First-principles data

ZrNbGa (1 0 0) surface (I4/mmm, #139), slab thickness = 7.6 Å | r2SCAN+SOC (remark: doubtful: it includes the strain energy of another functional's geometry) | surface energy σ 2.22 J/m2
SrMg4 (I4/m), (110) surface, 5.1 Å film | r²SCAN | surface energy σ 0.65 J/m2
Sn₃P₄ (112̄0) surface (R3̄m, #166), slab thickness = 8.2 Å | r²SCAN | surface energy σ 0.50 J/m2
molybdenum digermanide (0001) surface (P6₂22, #180), slab thickness = 6.7 Å | MS0 (remark: doubtful: it includes the strain energy of another functional's geometry) | surface energy σ 1.75 J/m2